r2SCAN meta-GGA gives Al$_4$SnSiSe$_2$ (I$\bar{4}$) a m$_h$* (harmonic average over directions) of 0.491 m₀, a G$_{Hill}$ of 31.82 GPa, a modulus of elasticity (Hill average) of 80.83 GPa, a ΔH$_{mix}$ relative to Al$_2$SiSe (I$\bar{4}$2d) and Al$_2$SnSe (I$\bar{4}$2d) of 11.92 meV/atom, a Hill-averaged Poisson ratio of 0.270 and a longitudinal sound velocity v$_l$ (polycrystalline) of 5.435 km/s. HSE06 hybrid DFT predicts that the (110) surface plane of Y$_3$CuO$_6$ (P$\bar{1}$) (11.5 Å film) has an ionisation energy of 6.58 eV. DFT (PBEsol) predicts that a neutral Al vacancy (14-fold site) in CaNi$_4$Al$_8$ (C2/m) (26-atom cell) has an electronic DOS in a window of about ±0.4 eV centered on the Fermi energy of 0.390 states/eV per atom. TM predicts that a neutral Ir-on-Ta antisite in LaTa2Ir2 (I4/mmm) (25-atom cell) has an electronic DOS in a window of about ±0.4 eV centered on the Fermi energy of 0.704 states/eV per atom. PET-OMat-S (machine-learned potential) gives CoPt$_2$Ni (Pmm2) a ΔH$_f$ of -0.06 eV per atom. HISS predicts that the (010) surface plane of sodium carbodiimide (C2/m) (9.9 Å film) has a theoretical E$_g$ (direct) of 4.440 eV. DFT-LDA gives Mg$_6$GaSn (P4/mmm) an electronic DOS in a window of about ±0.4 eV centered on the Fermi energy of 0.346 states/eV per atom. r2SCAN meta-GGA gives Ta at the Ti position in Ti$_3$Nb$_2$Ge$_3$ (P6$_3$/mcm) (1 in 12) an electronic DOS in a window of about ±0.4 eV centered on the Fermi energy of 0.684 states/eV per atom.